DFT results

tetragonal AlB₄N₅ [I4̄m2] by PBEsol -> formation energy -1.18 eV per atom
NaLuSb2O6 [R3] by LDA (remark: doubtful: it includes the strain energy of another functional's geometry) -> formation energy -2.25 eV per atom